Calculated properties

(110)-oriented cubic AlFeRuTa surface in F4̄3m, 4.2 Å thick
functional: DFT-r2SCAN
largest on-site spin moment: 2.423 μB

(100)-oriented ThCr2Si2-type Fe₂TbGe₂ surface in I4/mmm, 4.0 Å thick
functional: DFT-PBEsol
surface energy σ: 1.71 J/m^2

ZnB2CrO6 in R-3
functional: PBEsol+DMFT
highest long-lived on-site d-electron moment in the paramagnetic (PM) phase: 2.015 μB
max. instantaneous d moment: 2.334 μB

PbAt2 in R-3m, sheet, 2 layers
functional: rev-vdW-DF2
CBM depth below vacuum: 4.13 eV

rhombohedral Zn₂CdMg₂O₅ in R3̄m, neutral interstitial H (Hᵢ), 40-atom host supercell, chemical potentials taken from the elemental phases
functional: DFT (LDA)
remark: doubtful: it includes the strain energy of another functional's geometry
E_form: 1.30 eV

hexagonal Mg₂Si (magnesium silicide) in P6̄2m, (101̄0)-oriented surface, 6.1 Å thick
functional: DFT (LDA)
remark: doubtful: it includes the strain energy of another functional's geometry
surface energy σ: 1.02 J/m^2

Fe2Pt2Pd5 in C2/m, (100) surface, 8.2 Å film
functional: DFT-PBEsol
surface energy σ: 2.19 J/m^2

YSc4InN6 in P3m1, neutral In-on-Sc antisite (site 1 of 4), 36-atom cell, from the pure elements
functional: DFT-r2SCAN
E_form: 4.60 eV